DFT results

reaction Si(OCH3)4(g) + SiH4(g) → CH3OSi(OCH3)(SiH3)OCH3(g) + CH3OH(g) / transition-state theory with Eckart tunneling on ωB97M-V//ωB97X-D3(BJ) (remark: not checked against measurements) / log10 of the rate constant in cm³ molecule⁻¹ s⁻¹ (100 °C, high-pressure limit): -49.7 / log10 of the rate constant in cm³ molecule⁻¹ s⁻¹ (200 °C, high-pressure limit): -41.9 / log10 of the rate constant in cm³ molecule⁻¹ s⁻¹ (300 °C, high-pressure limit): -36.8 / log10 of the rate constant in cm³ molecule⁻¹ s⁻¹ (400 °C, high-pressure limit): -33.1
amorphous Si3N4, surface groups: 4.3 NH2/nm² + 4.3 NH/nm², (cyclopentadienyl)tris(dimethylamido)hafnium adsorbed on a full inhibitor layer of acetylacetone (enol) (bound by Hacac + NH2* → C5H7O2* + NH3; 3.4 per nm²), less one molecule per cell,, 1.16 nm² slab cell, gas phase at 10 Pa / transition-state theory on ωB97M-V//r2SCAN+rVV10 (remark: not checked against measurements; one patch of a glass that a learned potential made; the slab has a lower form; with estimated vibrations) / log10 of the equilibrium fractional coverage by the intact molecule, ignoring reactions (250 °C): -5.9
one In atom on free-standing pristine monolayer GaS / HSE06+rVV10 on r2SCAN+rVV10 geometries (remark: the same calculation in r2SCAN+rVV10 missed its lab check) / binding energy (at its deepest site, against the free atom, positive if bound): 0.83 eV / energy relative to the free atom (at the transition state for passing through): 1.98 eV
freestanding (011)-oriented antipolar Pbca Hf0.5Zr0.5O2 thin film with a thickness of 5 cation layers, pristine surface, alternating planes of hafnium and zirconium, indexed using lattice parameters 10.0, 5.2 and 5.1 Å / r2SCAN+rVV10 (remark: not checked against measurements; it may have no barrier to the lower form; only metastable) / surface stress along the cell's 7.29 Å edge (positive if tensile): 5.90 N/m / surface stress perpendicular to the cell's 7.29 Å edge (positive if tensile): -0.02 N/m / magnitude of the shear surface stress along the cell's 7.29 Å edge: 1.13 N/m
wurtzite AlN (P63mc), Ni on Al's site, net spin 3 μB at charge 0 and 2 μB at charge -1 / DD-r2SCAN (remark: from an extrapolated curve; such barriers missed their lab check, and real ones can be far lower) / classical capture barrier from the configuration-coordinate curves (hole capture at charge -1): 1.30 eV
otherwise H-terminated 4H-SiC(000-1) with bilayer steps, reaction H(g) + CH3* → CH2* + H2(g) (abstraction by a radical) at a surface Si atom at a step's edge, neighbouring Si atom carrying H, lateral cell area 2.62 nm² / ωB97M-V//r2SCAN+rVV10 with a CCSD(T) cluster correction (remark: r2SCAN+rVV10 missed its lab check on barriers; a barrierless path may exist) / activation barrier (from the adsorbed state): 0.37 eV / transition-state energy (relative to the separated reactants): 0.39 eV / reverse barrier (from the adsorbed products): 0.63 eV / overall barrier (largest rise from any state to a later one, desorption included): 0.39 eV
CoSi2 (Fm-3m), Co on the Si site (CoSi) / RPBE / local magnetic moment of the Co defect atom along the cell's: 1.24 μB
wurtzite-type ZnO with calcium substituted on 8.33% of the cation sites, (0001) epitaxial film, -3% biaxial strain, alloy modeled by one Zn44Ca4O48 SQS / DFT-r2SCAN (remark: not checked against measurements) / lattice constant a: 3.183 Å / lattice constant c: 5.398 Å
gas-phase reaction CH3OH → HCHO + H2 / ωB97M-V//PBE0-D3(BJ) (remark: not checked against measurements) / reaction enthalpy at 298 K: 95.9 kJ/mol
interstitial C in the subsurface of Co/Si-terminated CoSi(100), C: 1.3 at./nm², strongest-binding site ≤ 2.15 Å deep / r2SCAN+rVV10 on rescaled rev-vdW-DF2 geometries (remark: the same calculation in rev-vdW-DF2 missed its lab check on pure metals; the slab may have a lower magnetic state) / energy relative to C on the surface: 0.74 eV
PF3(ads) on Ru(0001), supercell area of 1.02 nm² / harmonic free energies on optB88-vdW//rev-vdW-DF2 (remark: rough, and ignores reactions) / equilibrium coverage (200 °C, under 10 Pa of PF3): 3.9 per nm² / equilibrium coverage (300 °C, under 10 Pa of PF3): 3.9 per nm² / equilibrium coverage (400 °C, under 10 Pa of PF3): 3.9 per nm²
amorphous InGaZnO4 with a low mass density of 5.53 g cm⁻³, In atom (bonded to 5 O at 2.09 to 2.19 Å), non-defective cell, melt-quench realization 3 / r2SCAN with semicore states (remark: such values missed their lab check, which had only other elements; a learned potential made the glass) / quadrupole coupling C_Q of ¹¹⁵In: -162 MHz
amorphous In-Ga-Zn oxide (In:Ga:Zn = 2:1:2), Zn atom (bonded to 4 O at 1.90 to 2.08 Å) (the lower in coupling of 2 such), defect-free, quenched sample 4 / DFT-r2SCAN (remark: such values missed their lab check; a learned potential made the glass; the sign means little, as η is near 1) / quadrupole coupling C_Q of ⁶⁷Zn: -24.9 MHz / field-gradient asymmetry η: 0.98
N adsorbed on clean Cu(111), coverage 13.7 nm⁻², removal of one surface atom as Cu(g), 0.66 nm² supercell / r2SCAN+rVV10 (remark: not checked against measurements; a rebuilt layer, which a real surface needn't reach; an upper bound) / removal energy (at the easiest site found, with any ligands taken from the surface): 4.18 eV
silicon-doped tetragonal-phase Hf0.5Zr0.5O2 (P42/nmc), doping level 6.25% of cation sites, polar-phase (001) in-plane lattice, ε_∥ = +2%, this phase in its lowest-energy epitaxial orientation, single quasirandom Hf15Zr15Si2O64 supercell / DFT-PBEsol (remark: not checked against measurements; the tetragonal cell is distorted, and is tetragonal only on average) / mean optical permittivity: 5.08
W (110), bare, reaction [S]* + AlCl3 → Cl* + [S]AlCl2* at a full inhibitor layer of butanethiol (bound by BuSH → C4H9* + S* + ½ H2; 2.7 per nm²), 1.48 nm² slab cell, gas phase at 10 Pa / transition-state theory on r2SCAN+rVV10 (remark: not checked against measurements; an unconfirmed saddle; the product can fall back, so it assumes a further step that takes 1 s; with estimated vibrations) / log10 of the net rate per site in s⁻¹, ignoring competing reactions (150 °C): -12.7 / log10 of the net rate per site in s⁻¹, ignoring competing reactions (250 °C): -10.3 / log10 of the net rate per site in s⁻¹, ignoring competing reactions (350 °C): -8.6
bixbyite In2O3, substitutional P on the O site (PO), net magnetization 1 μB (q = +4), 0 μB (q = +3) / DFT-r2SCAN (remark: it has rearranged away from the named sites; one charge is never the lowest (negative U); the host also self-traps holes; such energies were too low in their lab check) / vertical photoionization energy (hole release from charge +4): 1.34 eV
the reaction SiCl2N(CH3)2* → N(CH3)2* + SiCl2* on Si-terminated NbSi2(10-12) / r2SCAN+rVV10//rev-vdW-DF2 (remark: not checked against measurements) / reaction energy (each species adsorbed separately): 0.22 eV
GeH(GeH3)F-GeH3 + HO2⁻ reaction (aqueous Ge-Ge oxidation, cluster model of Ge), multistep oxidation in 1 M etchant with 3 extra explicit solvent waters / ωB97M-V/SMD//B3LYP-D4 (remark: this method missed its lab check; ωB97M-V's barriers for Ge and SiGe are far above those from measured etch rates) / Gibbs energy barrier at 25 °C (largest rise from the reactants or any minimum reached first): 89.3 kJ/mol / log10 of the Eyring rate per bond in s⁻¹ (25 °C, 1 mol/L of etchant): -2.8 / log10 of the second-order Eyring rate constant per bond in L mol⁻¹ s⁻¹ (25 °C, dilute limit): -0.5
dissociative ionization of gas-phase AsHF2 by electron impact to give AsF2⁺ + H + 2e⁻ / CCSD(T)//ωB97X-D3(BJ) (remark: not checked against measurements) / thermochemical threshold energy at 0 K: 11.90 eV
CF3⁻ formation from gaseous CF3CF2CH3 by electron-induced ion-pair dissociation, leaving CH3CF2⁺, parent molecule: 1,1,1,2,2-pentafluoropropane / B2GP-PLYP-D3(BJ)//ωB97X-D3(BJ) (remark: not checked against measurements) / thermochemical threshold energy at 0 K: 10.06 eV
Al3Ta (I4/mmm), mode I cleavage on (110), D022 structure, cut between atomic planes 1.36 Å apart, with Al outermost on one side and Ta and Al on the other / r2SCAN+rVV10 on r2SCAN geometries (remark: not checked against measurements) / relaxed work of separation (both faces together, in the 1×1 cell): 3.86 J/m² / rigid work of separation (both faces together, unrelaxed): 4.96 J/m² / peak traction (in rigid separation, estimated at r2SCAN's peak opening): 33.1 GPa
polar orthorhombic (Pca21) Hf0.5Zr0.5O2 with Ga on 3.12% of the cation sites, Sc on 3.12% of the cation sites and compensating vacancies on 1.56% of the O sites, stress-free, one quasi-random Hf15Zr15GaScO63 cell / r2SCAN+rVV10 (remark: not checked against measurements) / computed band gap (counting any defect levels): 4.0 eV
amorphous Ga2O3, Ga atom (neighbours O at 1.89, 1.92, 1.98, 2.00 and 2.01 Å; nearest metal Ga at 2.93 Å; 3.21 Å from the defect) at interstitial H (charge +1; as a hydroxyl; nearest metals Ga at 2.4 Å, Ga at 2.5 Å, Ga at 2.6 Å, Ga at 2.7 Å and Ga at 3.2 Å) / HSE06 on r2SCAN geometries (remark: such values missed their lab check; a learned potential made the glass; the sign means little, as η is near 1) / quadrupole coupling C_Q of ⁷¹Ga: 10.1 MHz / field-gradient asymmetry η: 0.92